Crystal & System & Functional & Remark & Removal energy (at the easiest site found, with any ligands taken from the surface) [eV] \\
\hline
rearranged F-containing amorphous HfO$_{2}$ after adsorption of 0.8 HF/nm² & removal of one surface atom as HfF4(g), 1.20 nm² slab cell & rev-vdW-DF2//r2SCAN+rVV10 & not checked against measurements; an upper bound; one patch of a glass that a learned potential made & 4.00 \\
Si(100)-(2×1), with one OH and one H on each dimer, and every OH on the same side of the row, after replacing 2.5 OH per nm² by Cl & removal of one surface atom as SiCl(g), 1.18 nm² cell & HSE06//r2SCAN+rVV10 & not checked against measurements; an upper bound & 6.06 \\
initially bare Si0.5Ge0.5(100), with buckled dimers (p(2×2)), after adsorbing 3.3 HCl per nm² & removal of one surface atom as SiCl(g), 1.23 nm² slab cell & RPBE//r2SCAN+rVV10 & not checked against measurements; an upper bound; one random arrangement of the alloy & 4.53 \\
initially clean Cu(100) after adsorption of 7.9 I atoms per nm² & removal of one surface atom as CuI2(g), 1.01 nm² slab cell & rev-vdW-DF2//r2SCAN+rVV10 & not checked against measurements; a rebuilt layer, which a real surface needn't reach; an upper bound & 2.39 \\